{"formula": "two-atom system of uncharged Lu and Hg in free space", "case": "lowest-energy electronic state found", "xc": "scalar-relativistic r²SCAN", "energy difference ΔE between the second-lowest and lowest electronic configurations found at a separation of 1.6 Å [eV]": 0.29, "energy difference ΔE between the second-lowest and lowest electronic configurations found at a separation of 1.8 Å [eV]": 0.05, "energy difference ΔE between the second-lowest and lowest electronic configurations found at a separation of 2 Å [eV]": 0.28, "energy difference ΔE between the second-lowest and lowest electronic configurations found at a separation of 2.2 Å [eV]": 0.48, "energy difference ΔE between the second-lowest and lowest electronic configurations found at a separation of 2.4 Å [eV]": 0.67, "energy difference ΔE between the second-lowest and lowest electronic configurations found at a separation of 2.6 Å [eV]": 0.49}